LDA on r²SCAN+rVV10 geometries gives a free-standing (001) film of 2 cation layers cut from tetragonal (P42/nmc) ZrO2 (indexed on a 3.6 × 3.6 × 5.2 Å cell, with 2 H2O taken up on each face per 26 Å² cell) (remark: not checked against measurements; it may have no barrier to the lower form; sensitive to the arrangement of H; only metastable) a size of the vacuum-level shift from one face to the other of 0.58 eV. PBEsol on r²SCAN+rVV10 geometries gives a freestanding GeO$_{2}$ thin film with (100) surfaces and 6 cation layers derived from the orthorhombic α-PbO$_{2}$-type structure (Pbcn) (reference cell for hkl: 4.3 × 5.3 × 4.8 Å, adsorbate loading per face: 1 H$_{2}$O per 25 Å²) (remark: not checked against measurements; sensitive to the arrangement of H) a size of the vacuum-level shift from one face to the other of 0.00 eV. LDA on r²SCAN+rVV10 geometries gives a T-phase (P42/nmc) HfO$_{2}$ (110) film with 8 layers of metal ions and vacuum on both sides (clean slab, indexed to a 3.6 × 3.6 × 5.2 Å bulk cell) (remark: not checked against measurements; it may have no barrier to the lower form; only metastable) a size of the vacuum-level shift from one face to the other of 0.06 eV. r²SCAN+rVV10 gives an unsupported 5-cation-layer Hf$_{0.5}$Zr$_{0.5}$O$_{2}$ (111) slab cleaved from the centrosymmetric orthorhombic Pbcn phase (2 H$_{2}$O adsorbed on each side of the slab per 48 Å² cell, Hf and Zr on alternating planes, indexed to a 4.9 × 5.7 × 5.2 Å bulk cell) (remark: not checked against measurements; it may have no barrier to the lower form; sensitive to the arrangement of H; only metastable) a size of the vacuum-level shift from one face to the other of 0.17 eV.